Within GW (G₀W₀@LDA), cubic calcium hafnate (3 GPa) is found to have a calculated minimum direct band gap of 6.050 eV.

Within r²SCANh, In3P2As [Imm2] is found to have a calculated minimum direct band gap of 0.989 eV.